Simulation summary

## amorphous In-Ga-Zn oxide (In:Ga:Zn = 1:3:2), O atom (bonded to 2 Ga and 1 Zn at 1.84 to 1.97 Å), defect-free, quenched sample 2
LAK on r2SCAN geometries results
remark: such values missed their lab check; a learned potential made the glass
¹⁷O quadrupolar coupling constant C_Q: 5.30 MHz

## gaseous CHFI2, name: fluorodiiodomethane
B2GP-PLYP-D3(BJ)//ωB97X-D3(BJ) results
remark: not checked against measurements; spin-contaminated
VDE (anion): 2.69 eV

## SiBrCl₃ adsorbed on the Si-terminated Mo₅Si₃(110) surface
rev-vdW-DF2 results
remark: this method missed its lab check on binding energies
ΔG_ads (harmonic approximation, 200 °C, 10 Pa): 0.82 eV
ΔG_ads (harmonic approximation, 300 °C, 10 Pa): 1.07 eV
ΔG_ads (harmonic approximation, 400 °C, 10 Pa): 1.32 eV

## a-SiO₂ surface at a free OH coverage of 1.4 per nm², recoil ejection of OH from the surface, kick along the outward normal to the group OH as a whole, which has 1 O-Si bond to the surface and whose O lies 0.11 Å below the highest atom, 1.45 nm² cell at 0 K
r2SCAN molecular dynamics results
remark: not checked against measurements; a learned potential made the glass; the threshold for a recoil of one of its atoms alone could be quite different
recoil ejection threshold: 7.83 eV
threshold recoil energy normalized to the frozen-atom removal energy: 1.34

## a-Ga₂O₃ with interstitial H, 180-atom sample no. 6
r2SCAN + transition-state theory results
remark: a learned potential made the glass; the activation energy is too high, to judge by measurements
log10 D_eff [cm²/s] (T = 100 °C, EF = CBM, trapping at q = -1): -23.3
log10 D_eff [cm²/s] (T = 200 °C, EF = CBM, trapping at q = -1): -18.7
log10 D_eff [cm²/s] (T = 300 °C, EF = CBM, trapping at q = -1): -15.8
log10 D_eff [cm²/s] (T = 400 °C, EF = CBM, trapping at q = -1): -13.7

## amorphous InGaZnO_x (In/Ga/Zn molar ratio 1/4/1), O atom (bonded to 1 In, 1 Ga and 2 Zn; 2.62 Å from the defect) at interstitial H (charge -1; as H on metal; nearest metals Ga at 1.6 Å, Zn at 2.5 Å, Ga at 2.7 Å, In at 2.9 Å and In at 3.3 Å)
LAK on r2SCAN geometries results
remark: such values missed their lab check; a learned potential made the glass; usually not the lowest form at this charge
¹⁷O quadrupolar coupling constant C_Q: -3.13 MHz

## vacuum-separated ZrO₂ (111) slab containing 5 cation planes and constructed from the non-centrosymmetric orthorhombic structure (space group Pca2_1), polar axis c, with 1 H2O taken up on each face and 1 × (H⁺ taken off on the positive face and H⁺ added on the negative face) per 46 Å² cell
r2SCAN+rVV10 results
remark: not checked against measurements
average bond length of 3-fold coordinated O at the negative polar surface: 2.14 Å
avg. O Bader charge (bound to 3 cations, negative polar face): -1.33 e
average bond length of 4-fold coordinated O at the negative polar surface: 2.19 Å
avg. O Bader charge (bound to 4 cations, negative polar face): -1.35 e
average cation–OH bond length for 1-fold coordinated OH on the negative polar surface: 2.07 Å
average Bader charge of OH coordinated to 1 cation on the negatively polarized surface: -0.67 e

## Ga-doped tetragonal (P42/nmc) Hf₀.₅Zr₀.₅O₂ with Ga on 12.5% of cation sites and compensating vacancies on 3.12% of O sites, stress-free, one quasi-random Hf14Zr14Ga4O62 cell
DFT-PBEsol results
remark: not checked against measurements; the tetragonal cell is distorted, and is tetragonal only on average
direction-averaged optical permittivity: 5.21

## cubic CaF₂, Li(Ca)
r2SCAN with HSE06 band edges results
remark: the host's gap may be too narrow; the carriers probably lie mostly on the host's atoms; this method missed its lab check
(0/-) defect level above the top of the valence band: 1.48 eV
(0/-) defect level below the bottom of the conduction band: 7.97 eV

## one Na atom on a free-standing 1H-WSe₂ sheet missing one complete WSe_6 trigonal prism
r2SCAN+rVV10 results
remark: this method missed its lab check; the empty opening is metastable
E_ads at the most favorable site, referenced to the isolated atom, positive for binding: 3.17 eV
ETS (through-sheet penetration, free atom = 0): -2.89 eV
energy change on moving one Na atom from the bulk to its most stable site: -2.04 eV
transition-state energy for passing through the sheet, relative to bulk Na: -1.76 eV
ΔE at the most stable site, relative to an adatom on the defect-free sheet: -2.37 eV
energy at the top of the pass-through path measured from the adatom state on the pristine monolayer: -2.09 eV

## clean C54-TiSi₂(001) surface, reaction C3H9Si* + H2O → C3H10Si + OH* at a full inhibitor layer of (dimethylamino)trimethylsilane (bound by SiMe3(NMe2) → SiC3H9* + C2H6N*; 1.3 per nm²), 1.57 nm² cell, gas at 10 Pa
transition-state theory on optB88-vdW//r2SCAN+rVV10 results
remark: r2SCAN+rVV10 missed its lab check on layers' densities and losses; the slab has a lower form; with estimated vibrations
Arrhenius activation energy of the reaction from the adsorbed state at 250 °C: 0.39 eV
common logarithm of the forward reaction rate coefficient (per second, from the adsorbed state) at 250 °C: 8.5
log10 of the reverse rate constant in s⁻¹ at 250 °C: 2.1
log10 of the first-order rate constant for desorption of the gaseous product in s⁻¹ at 250 °C: 12.6
lg of the reactive collision probability at the surface at 250 °C: -2.0

## isolated system of one neutral magnesium atom and one neutral hafnium atom, lowest electronic state found
scalar-relativistic r2SCAN results
HOMO level at 2 Å separation: -3.58 eV
HOMO level at 2.2 Å separation: -3.41 eV
HOMO level at 2.4 Å separation: -3.92 eV
HOMO level at 2.6 Å separation: -3.99 eV
HOMO level at 2.8 Å separation: -4.04 eV

## the reaction Rh(C2H4)2(acac)(g) + 47/2 H2O2(g) → Rh(s) + 9 CO2(g) + 31 H2O(g), acac: acetylacetonate
ωB97M(2) with measured sublimation enthalpies results
remark: the same calculation in ωB97M-V missed its lab check
reaction enthalpy at 298 K: -78.67 eV

## AlAs, N(As), neutral, 1e20 defects/cm³
HSE06 (partly with r2SCAN force constants) + T-matrix and Boltzmann transport results
remark: the same calculation in r2SCAN missed its lab check
lattice thermal conductivity at room temperature with a boundary scattering length of 20 nm: 6.84 W/mK
lattice thermal conductivity at room temperature with a boundary scattering length of 100 nm: 15.0 W/mK
lattice thermal conductivity at room temperature with a boundary scattering length of 1000 nm: 30.9 W/mK

## intralayer Se interstitial in freestanding monolayer 2H-WSe₂ under 2% biaxial compressive strain
DFT-HSE06 results
stable charge state at midgap Fermi level: 0.00 e
most positive thermodynamically stable charge: 1 e
smallest stable q (signed): -1 e

## monoclinic (P21/c) ZrO2 with Sr on 3.12% of the cation sites and compensating vacancies on 1.56% of the O sites, clamped to the polar phase's (001) plane at +3% biaxial strain, in its own lowest orientation, one quasi-random Zr31SrO63 cell
DFT-PBEsol results
remark: not checked against measurements
average clamped static dielectric constant: 21.1
static permittivity normal to the film at fixed strain, with its long axis in the film's plane and its twofold axis in the film's plane: 23.1
direction-averaged optical permittivity: 5.21
minimum principal value of the static relative permittivity tensor at fixed strain: 18.1
middle eigenvalue of the static dielectric tensor at fixed strain: 22.2
largest principal static relative permittivity ε^S: 23.1

## gaseous InCl2(dmae), name: dichloro(2-dimethylaminoethoxo)indium
ωB97M-V without VV10//ωB97X-D3(BJ) results
μ_tot: 6.52 D

## an adlayer of SiH3 on Sc/Si-terminated ScSi(010) (axes c < a < b), 1.16 nm² cell
optB88-vdW//rev-vdW-DF2 results
remark: not checked against measurements
mean formation energy per adsorbate at 6.0 per nm², against SiH₄(g) and H₂(g): -0.72 eV
mean formation energy per adsorbate at 6.9 per nm², against SiH₄(g) and H₂(g): -0.56 eV
mean formation energy per adsorbate at 7.7 per nm², against SiH₄(g) and H₂(g): -0.47 eV

## the reaction Ir(CH2CHCH2)(CH2CCH2)* → Ir(CH2CHCH2)* + CH2CCH2* on Ir(111)
rev-vdW-DF2 results
remark: this method missed its lab check
forward activation barrier from the adsorbed reactant: 0.35 eV

## fourth transition state in the aqueous cleavage of the Si-O bond of Si(OH)F2-OSi(OH)3 (a cluster model of SiO2) by acid hydrolysis with H3O⁺, 3 further explicit waters, etchant at 1 mol/L, associative path; at this point: Si-O breaks
B3LYP-D4/C-PCM results
Si-O bond distance (bond to the leaving group): 2.212 Å
absolute value of the imaginary frequency: 133 1/cm

## one cesium atom on an unsupported, defect-free monolayer of 1H-MoS₂, at the transition state for passing through
r2SCAN+rVV10 results
vertical distance from the sheet midplane: 0.00 Å
Bader charge of Cs: 0.58 e
μ_Cs (Hirshfeld): 0.08 μB
total magnetic moment: 1 μB
minimum Cs–Mo distance: 2.45 Å
minimum Cs–S distance: 2.73 Å

## Si, Nᵢ–Cᵢ pair, charge 0, spin 1/2, about Cs symmetry, nucleus: Si with 4 Si at 2.33 to 2.36 Å, 3.15 Å from the atom with the most spin, mean of 2 alike
PBEsol on HSE06 geometries results
remark: the isotropic part lacks core polarization
²⁹Si isotropic hf coupling (Axx + Ayy + Azz)/3: -25.1 MHz
²⁹Si anisotropic hyperfine parameter b (with A∥ = a + 2b): -4.27 MHz

## oxygen vacancy near the a-HfO₂/a-In₂O₃ interface, 6.5 Å into the amorphous In2O3 from interface 2, at a site bonded to 4 In
DFT-HSE06 results
remark: one site in one model; one charge is only metastable; the glass itself may hold the carrier; not converged with the cell's size; a lower structure may be missing; this method missed its lab check
(+2/+1) charge transition level above the a-In₂O₃ VBM: 2.86 eV
conduction band minimum of amorphous In₂O₃ minus the (+2/+1) charge transition level: -0.83 eV
(+2/+1) charge transition level above the a-HfO₂ VBM: 2.96 eV
conduction band minimum of amorphous HfO₂ minus the (+2/+1) charge transition level: 2.59 eV
(+2/0) charge transition level above the a-In₂O₃ VBM: 2.43 eV
conduction band minimum of amorphous In₂O₃ minus the (+2/0) charge transition level: -0.40 eV

## bare amorphous InGaZnO4, Cl atom (bonded to B, and to Ga of the surface) of intact adsorbed BCl3, coverage 0.86 per nm²
r2SCAN on r2SCAN+rVV10 geometries results
remark: one small patch, and a learned potential made the glass; partly dissociated, with a bond stretched by over 18%; at best metastable, as a reacted form is lower
ground-state Bader charge of Cl: -0.61 e
QTAIM charge of Cl in the presence of the core hole, including the hole's charge: 0.05 e
number of electrons gained by the adsorbate on core-hole formation from Bader analysis, which overestimates the charge transfer: 0.23

## the reaction Al(CH3CH(CH2)CH3)2(acac)* → Al(CH3CH(CH2)CH3)2* + acac* on Al/Sc-terminated Al3Sc(111), acac: acetylacetonate
harmonic transition-state theory on RPBE//rev-vdW-DF2 results
remark: DFT didn't follow the whole path; the reactant is unbound in this method, so this means little
log10(k1/s⁻¹), forward step, T = 200 °C: 9.5
log10(k1/s⁻¹), forward step, T = 300 °C: 10.2
log10(k1/s⁻¹), forward step, T = 400 °C: 10.7

## a free-standing (100) film of 8 cation layers cut from rock salt (Fm-3m) MgO, 2×2 cell, with 1 × (O added as a peroxide) on each face per 35 Å² cell
r2SCAN+rVV10 results
remark: not checked against measurements; the k-mesh can miss a band edge
IP (average of both sides): 5.88 eV
electron affinity referenced to the mean vacuum level of the two surfaces: 1.71 eV
calculated bandgap energy (counting any surface states): 4.2 eV

## a shorted capacitor of polar (Pca21) Hf0.5Zr0.5O2 (001) between Ta-ended TaC(111) electrodes, 8 cation planes thick, ordered alloy, rock-salt TaC strained to fit the film, abrupt single-domain model, polarization counted from cubic fluorite
HSE06 band edges on the r2SCAN+rVV10 line-up results
remark: this method missed its lab check
electron Schottky barrier height with polarization pointing away from the interface: 1.51 eV
n-type Schottky barrier with polarisation pointing towards the interface: 2.09 eV
EF − EV at the interface that the polarisation points away from: 4.28 eV
hole barrier Φh at the interface with positive bound polarization charge: 3.70 eV

## HCOO/Ru(0001) with 1.9 EtCp nm⁻² preadsorbed, 1.59 nm² cell
r2SCAN+rVV10//rev-vdW-DF2 results
remark: the same calculation in rev-vdW-DF2 missed its lab check on clean surfaces
E_f [H₂O(g)/CH₄(g)/H₂(g) reference]: 0.54 eV

## amorphous InGaZnO_x (In/Ga/Zn molar ratio 3/1/2), O atom (bonded to 2 In, 1 Ga and 1 Zn; 3.09 Å from the defect) at interstitial H (charge -1; as H on metal; nearest metals In at 1.7 Å, Zn at 2.4 Å, Zn at 2.4 Å, Zn at 2.5 Å and In at 2.8 Å)
HSE06 on r2SCAN geometries results
remark: such values missed their lab check; a learned potential made the glass; usually not the lowest form at this charge
¹⁷O quadrupolar coupling constant C_Q: -2.38 MHz

## amorphous indium-gallium oxide (1:5 In:Ga), Ga atom (bonded to 4 O; 2.72 Å from the defect) at interstitial H (charge -1; as a hydroxyl; nearest metals Ga at 2.5 Å, In at 2.6 Å, Ga at 2.7 Å, Ga at 3.0 Å and Ga at 3.1 Å)
LAK on r2SCAN geometries results
remark: such values missed their lab check; a learned potential made the glass; metals trap two of the electrons, and in HSE06 such forms are almost never as stable as charge +1
⁷¹Ga quadrupole coupling C_Q (eQV_zz/h): 12.0 MHz

## α-Al₂O₃, v(Al)–N(O) pair, charge -1, spin 1/2, about C1 symmetry, nucleus: Al with 5 O at 1.82 to 2.02 Å and 1 N at 2.00 Å, 2.0 Å from the atom with the most spin
DFT-HSE06 results
²⁷Al quadrupolar coupling constant: 3.33 MHz
η: 0.53
local spin population from Voronoi analysis: 0.000 electrons
net s-electron spin within the atom's projector augmented-wave sphere: -0.002 electrons
spin-up minus spin-down p occupation in the atom's PAW sphere: -0.003 electrons
Nd↑ − Nd↓ in the atom's PAW sphere: 0.001 electrons

## Ir cluster of 6 atoms on β-Si₃N₄(101̄0) carrying 4.5 NH₂/nm² and 4.5 NH/nm², lowest heaped or upright form
r2SCAN+rVV10 results
remark: may include a change of the surface itself; an atom lies within the surface
shortest intracluster Ir–Ir distance: 2.33 Å
shortest adsorbate–N(surface) distance: 2.16 Å
cluster charge by Bader (QTAIM) partitioning: -0.61 e
net Hirshfeld spin moment of the cluster: 2.0 μB
adhesion energy of the cluster to the support, without cluster relaxation energy (positive = attractive): 6.36 eV